Simulation summary

Na4ThMo4O16 (I4_1/a, No. 88) / r2SCAN meta-GGA / net magnetic moment μ: 0.00 μB per atom
LaCo4B (10-13) (P6/mmm, No. 191) / r2SCAN meta-GGA / γ_surf: 1.90 J m⁻²
LiSnP (R-3m, No. 166) / r²SCAN+rVV10 / ρ: 4.25 g/cm³ / decomposition energy ΔEd (compound minus competing phases): 8 meV per atom / cohesive energy: 3.28 eV/atom / D(EF): 0.06 per eV per atom
TiMo8 (I4/mmm, No. 139) / r2SCAN meta-GGA / formation energy from the elements: -0.08 eV/atom
Nb2C (Pnma), interstitial B / r2SCAN meta-GGA / binding energy of a single interstitial B atom: 0.50 eV / ΔV on adding one B atom: 5.8 Å³ / net cell magnetic moment change ΔM for one added B atom: 0.00 μB
CdIn2Se2S2 (F-43m) / r2SCAN meta-GGA / mean atomic volume: 25.0 Å3/atom
CsSbTe2 (R-3m, No. 166) / r²SCAN+rVV10 / calculated Eg: 0.94 eV
Nb4Fe2N (Fd-3m, No. 227), neutral vacancy on the nitrogen sublattice, N-rich / r2SCAN meta-GGA / formation energy: 4.40 eV
Nb11Ga4 (P2/m, No. 10) / DFT (PBEsol) / ρ: 8.59 g/cm³ / decomposition energy ΔEd (compound minus competing phases): 33 meV per atom / D(EF): 0.80 per eV per atom
LiGeSbO5 (Cc, No. 9) / HSE06 hybrid DFT / calculated minimum vertical gap between the valence and conduction bands: 4.32 eV / calculated band gap with SOC: 4.33 eV
Cd2Sn2As3P (C2), (30-1) surface / r2SCAN meta-GGA / γ_surf: 0.61 J m⁻²
Ba7BiNb4V4O24 (P1, No. 1) / HSE06 hybrid DFT / calculated Eg: 0.76 eV
Sr5Pb3 (I4/mcm), temperature: 300, doping: 20 / r²SCAN with spin-orbit coupling / electron m*_cond at n = 10²⁰ cm⁻³ and 300 K: 0.87 m0 / transport effective mass of holes for p = 10²⁰ cm⁻³ at 300 K: 1.56 m0
MgBeSe2 (I-42d, No. 122), antimony dopant on a selenium site / r²SCAN, against HSE06's band edges / EC − ED: 2.86 eV / acceptor level position above Ev: 1.80 eV / deepest defect energy level (above the VBM or below the CBM, whichever is closer): 1.80 eV
Rb2RuO4 (Pnma), (001) surface / RPBE (remark: relaxed again to a c axis 10% longer than its try's) / DFT-RPBE adsorption energy E_ads of H: -0.11 eV / *CH3 adsorption energy ΔE from RPBE: 1.40 eV / ΔE_H* − ΔE_CH3* from RPBE: -1.50 eV
o-MgB12C2, atoms: as cut / G0W0@r²SCAN / calculated Eg^QP (G₀W₀): 3.18 eV
Zn8PbGe3Si4P16 (I-4, No. 82) / r²SCANh / calculated Eg: 1.66 eV
titanium trialuminide (I4/mmm, No. 139) / r2SCAN meta-GGA / formation energy from the elements: -0.44 eV/atom; vs observed: TiAl3 (DO22, I4/mmm): formation enthalpy -146.4 kJ/mol (298 K)
CeNi2Si2 (I4/mmm), (103) surface / r2SCAN meta-GGA / work function Φ: 3.78 eV
Ge3As2P (C2/m, No. 12) / r2SCAN meta-GGA / formation energy from the elements: -0.05 eV/atom
BaAg2SiS4 (I-42m), (001) surface / r2SCAN meta-GGA (remark: may be polar) / γ_surf: 0.75 J m⁻²
CaRu4Bi12 (Im-3, No. 204) / r2SCAN meta-GGA / compression modulus: 79 GPa
SrAu2(SO4)4 (Fddd, No. 70) / HSE06 hybrid DFT / calculated minimum vertical gap between the valence and conduction bands: 3.68 eV / calculated band gap with SOC: 3.71 eV / ρ: 3.81 g/cm³ / decomposition energy ΔEd (compound minus competing phases): -30 meV per atom
Ir3Si (I4/mcm), (101) surface / r2SCAN meta-GGA / γ_surf: 2.46 J m⁻²